Calculated properties

Calculations on thermal Mo ALD on Mo(111) (MoO2(acac)2/purge/Si2H6/purge) (doses: 10 Pa for 2 s then 100 Pa for 10 s, with 5 s purges, acac: acetylacetonate) with a mean-field microkinetic model on rev-vdW-DF2 (worse than guessing on published processes) (remark: this model missed its lab check; the precursor already loosens a ligand as it lands; the model has no sink for the precursor's carbon, so any that stays limits growth; no growth of Mo, with solid MoSi2 favoured; that may be false, as this functional puts deposition too far uphill) yield a net Mo deposition per ALD cycle at 400 °C of 0.00 atoms/nm².